* orthorhombic Sn₂Eu₅As₆ in Pbam, orthorhombic: r²SCAN+rVV10 average interband ε₂ between 800 and 2500 nm 11
* tetragonal CoTaLa in P4/nmm, tetragonal: r2SCAN average interband ε₂ between 800 and 2500 nm 20
* monoclinic GaCo₂Pr in P2/m, monoclinic: r2SCAN plasma frequency ωp 3.05 eV, root mean square (RMS) electron velocity on the Fermi surface 3.85 ×10⁵ m/s, ρλ 22.0 ×10⁻¹⁶ Ω m², minimum plasma energy ħω_p 2.64 eV, largest principal value of ωp 3.56 eV, figure of merit ρλ along the optimal transport axis 16.4 ×10⁻¹⁶ Ω m²
* Sc4MgCuGa2 in R-3m: r2SCAN ε′(633 nm) 1.3, imaginary relative permittivity (2nk) at 633 nm 22
* tetragonal Ir₃MnSr₂Ge₄ in P4̄m2, tetragonal: r2SCAN Sr-site Vzz 2.22 ×10²¹ V/m², asymmetry parameter of the electric field gradient at Sr 0.39, Sr quadrupolar coupling constant CQ (absolute value) 16.4 MHz, highest nuclear quadrupole resonance frequency of strontium 2.69 MHz, Mn-site Vzz 3.18 ×10²¹ V/m², asymmetry parameter of the electric field gradient at Mn 0.00
* Ca6In2NS in Fm-3m: r²SCAN+rVV10 volume 26.7 Å³/atom
* half-Heusler RuVSb in F4̄3m, cubic: r2SCAN electron effective mass mn* (density of states) 1.2 m_0, effective density of states in the conduction band at 300 K 3.2e+19 cm⁻³, ΔE to next CB 0.89 eV, hole mass 0.87 m_0, mdh* 3.4 m_0, Nv at 300 K 1.6e+20 cm⁻³
* monoclinic Pd₂Ca₃As₄ in C2/m, monoclinic: r2SCAN unscreened Drude plasma energy 2.53 eV, minimum unscreened plasma energy over polarizations 1.32 eV, energy of the lowest plasmon mode 14.72 eV, solar energy absorption of an opaque layer 56 %, visible light transmittance of a 10 nm film 31 %, width of the energy range where the principal components of Re ε differ in sign 0.08 eV
* MoRhPt2 in I-4m2: r2SCAN average interband ε₂ between 800 and 2500 nm 54
* monoclinic KNi(N₂HS₂)(CN)₂ in P2₁/c, monoclinic: r²SCAN + SOC electronic band gap at the r2SCAN+SOC level 1.65 eV
* monoclinic Ac₂PrCs₃Te₆ in C2/m, monoclinic: HSE06 (remark: 4f levels left out) calculated E_gap 2.31 eV
* trigonal Pd₂MgCaGe₂ in P3̄m1, trigonal: r2SCAN volume 18.9 Å³/atom
* tetragonal AlPd₂Hf₂Sb in I4̄2d, tetragonal: r2SCAN average electron effective mass 0.58 m_0
* tetragonal GaAu₄Sc₅ in P4/mmm, tetragonal: r2SCAN Sc–Au nearest-neighbor distance 2.90 Å, Sc–Ga nearest-neighbor distance 2.91 Å
* tetragonal PuRb₄O₅ in I4/m, tetragonal: r2SCAN Pu–O nearest-neighbor distance 2.02 Å, Rb–O nearest-neighbor distance 2.80 Å
* monoclinic IrBiSr₂O₆ in P2₁/c, monoclinic: r2SCAN Ir–O nearest-neighbor distance 1.95 Å, Bi–O nearest-neighbor distance 2.30 Å, Sr–O nearest-neighbor distance 2.51 Å